compound & symmetry & method & formation energy [eV/atom] \\
\hline
Cd$_{2}$GeP$_{4}$Pb & #82 & PBEsol & 0.00 \\